First-principles data

Within r2SCAN, Hf₂TlC (P6₃/mmc) is found to have an electric field gradient (EFG) V_zz at hafnium nuclei of 11.1 ×10²¹ V/m², an EFG asymmetry parameter η at the Hf site of 0.00, a Hf quadrupolar coupling constant C_Q (absolute value) of 906 MHz, a highest-frequency Hf NQR line of 194 MHz, an electric field gradient (EFG) V_zz at thallium nuclei of -63.6 ×10²¹ V/m² and an EFG asymmetry parameter η at the Tl site of 0.00. Within r²SCAN+rVV10, Sr₅PbS₆ (C2/m) is found to have an electric field gradient (EFG) V_zz at lead nuclei of 0.35 ×10²¹ V/m² and an EFG asymmetry parameter η at the Pb site of 0.01. Ti6ZnSe2 (P-62m) was studied in r2SCAN, where its electric field gradient (EFG) V_zz at zinc nuclei equals -3.88 ×10²¹ V/m², its EFG asymmetry parameter η at the Zn site equals 0.00, its Zn quadrupolar coupling constant C_Q (absolute value) equals 11.5 MHz, its highest-frequency Zn NQR line equals 3.44 MHz, its electric field gradient (EFG) V_zz at selenium nuclei equals -0.09 ×10²¹ V/m² and its EFG asymmetry parameter η at the Se site equals 0.00. La₃Ru₃Ga (Cmcm) was studied in r2SCAN, where its electric field gradient (EFG) V_zz at gallium nuclei equals 12.4 ×10²¹ V/m², its EFG asymmetry parameter η at the Ga site equals 0.44, its Ga quadrupolar coupling constant C_Q (absolute value) equals 51.4 MHz and its highest-frequency Ga NQR line equals 26.5 MHz. LaZnGa4 (P6/mmm) was studied in r2SCAN, where its electric field gradient (EFG) V_zz at lanthanum nuclei equals -1.74 ×10²¹ V/m², its EFG asymmetry parameter η at the La site equals 0.00, its La quadrupolar coupling constant C_Q (absolute value) equals 8.68 MHz, its highest-frequency La NQR line equals 1.86 MHz, its electric field gradient (EFG) V_zz at zinc nuclei equals -1.37 ×10²¹ V/m² and its EFG asymmetry parameter η at the Zn site equals 0.00. Within r2SCAN, Ag₂Mn₂GeS₆ (C2/m) is found to have an electric field gradient (EFG) V_zz at germanium nuclei of 5.50 ×10²¹ V/m², an EFG asymmetry parameter η at the Ge site of 0.08, a Ge quadrupolar coupling constant C_Q (absolute value) of 26.1 MHz and a highest-frequency Ge NQR line of 4.34 MHz. Zr2Be2Tl (Cmmm) was studied in r2SCAN, where its electric field gradient (EFG) V_zz at zirconium nuclei equals 0.94 ×10²¹ V/m², its EFG asymmetry parameter η at the Zr site equals 0.28, its Zr quadrupolar coupling constant C_Q (absolute value) equals 3.98 MHz, its highest-frequency Zr NQR line equals 1.18 MHz, its electric field gradient (EFG) V_zz at beryllium nuclei equals 0.27 ×10²¹ V/m² and its EFG asymmetry parameter η at the Be site equals 0.04. Within r²SCAN+rVV10, Na₂TlLaCl₆ (R3) is found to have an electric field gradient (EFG) V_zz at thallium nuclei of 6.55 ×10²¹ V/m², an EFG asymmetry parameter η at the Tl site of 0.00, an electric field gradient (EFG) V_zz at lanthanum nuclei of 2.81 ×10²¹ V/m², an EFG asymmetry parameter η at the La site of 0.00, a La quadrupolar coupling constant C_Q (absolute value) of 14.0 MHz and a highest-frequency La NQR line of 3.00 MHz. Within r²SCAN+rVV10, MgPtSe₂ (Immm) is found to have an electric field gradient (EFG) V_zz at magnesium nuclei of -1.69 ×10²¹ V/m², an EFG asymmetry parameter η at the Mg site of 0.44, a Mg quadrupolar coupling constant C_Q (absolute value) of 8.13 MHz, a highest-frequency Mg NQR line of 2.36 MHz, an electric field gradient (EFG) V_zz at selenium nuclei of -21.4 ×10²¹ V/m² and an EFG asymmetry parameter η at the Se site of 0.53. Mo₂Pd₆Ag (P-6m2) was studied in r2SCAN, where its electric field gradient (EFG) V_zz at molybdenum nuclei equals 1.82 ×10²¹ V/m², its EFG asymmetry parameter η at the Mo site equals 0.00, its Mo quadrupolar coupling constant C_Q (absolute value) equals 0.966 MHz, its highest-frequency Mo NQR line equals 0.290 MHz, its electric field gradient (EFG) V_zz at silver nuclei equals -2.86 ×10²¹ V/m² and its EFG asymmetry parameter η at the Ag site equals 0.00. SrMgZn₂Al₂ (P-3m1) was studied in r2SCAN, where its electric field gradient (EFG) V_zz at strontium nuclei equals -0.94 ×10²¹ V/m², its EFG asymmetry parameter η at the Sr site equals 0.00, its Sr quadrupolar coupling constant C_Q (absolute value) equals 6.91 MHz, its highest-frequency Sr NQR line equals 1.15 MHz, its electric field gradient (EFG) V_zz at magnesium nuclei equals -0.02 ×10²¹ V/m² and its electric field gradient (EFG) V_zz at zinc nuclei equals 4.66 ×10²¹ V/m². Within r2SCAN, ScPd₇Te₂ (I4/mmm) is found to have an electric field gradient (EFG) V_zz at scandium nuclei of 0.12 ×10²¹ V/m², an EFG asymmetry parameter η at the Sc site of 0.00, a Sc quadrupolar coupling constant C_Q (absolute value) of 0.664 MHz, a highest-frequency Sc NQR line of 0.142 MHz, an electric field gradient (EFG) V_zz at tellurium nuclei of 1.69 ×10²¹ V/m² and an EFG asymmetry parameter η at the Te site of 0.00. CuNiSeS (R3m) was studied in r2SCAN, where its electric field gradient (EFG) V_zz at copper nuclei equals 2.58 ×10²¹ V/m², its EFG asymmetry parameter η at the Cu site equals 0.23, its Cu quadrupolar coupling constant C_Q (absolute value) equals 13.7 MHz, its highest-frequency Cu NQR line equals 6.93 MHz, its electric field gradient (EFG) V_zz at nickel nuclei equals 2.49 ×10²¹ V/m² and its EFG asymmetry parameter η at the Ni site equals 0.36. Bi4Se2S (R-3m) was studied in r²SCAN+rVV10, where its electric field gradient (EFG) V_zz at selenium nuclei equals -3.28 ×10²¹ V/m², its EFG asymmetry parameter η at the Se site equals 0.00, its electric field gradient (EFG) V_zz at sulfur nuclei equals 0.19 ×10²¹ V/m², its EFG asymmetry parameter η at the S site equals 0.00, its S quadrupolar coupling constant C_Q (absolute value) equals 0.311 MHz and its highest-frequency S NQR line equals 0.155 MHz. CuAu₆Ga₂ (C2/m) was studied in r2SCAN, where its electric field gradient (EFG) V_zz at copper nuclei equals -2.28 ×10²¹ V/m², its EFG asymmetry parameter η at the Cu site equals 0.01, its Cu quadrupolar coupling constant C_Q (absolute value) equals 12.1 MHz, its highest-frequency Cu NQR line equals 6.06 MHz, its electric field gradient (EFG) V_zz at gallium nuclei equals -3.76 ×10²¹ V/m² and its EFG asymmetry parameter η at the Ga site equals 0.78. Ca₂PdCu₃P₄ (P-4m2) was studied in r2SCAN, where its electric field gradient (EFG) V_zz at calcium nuclei equals 0.32 ×10²¹ V/m², its EFG asymmetry parameter η at the Ca site equals 0.84, its Ca quadrupolar coupling constant C_Q (absolute value) equals 0.314 MHz and its highest-frequency Ca NQR line equals 0.062 MHz.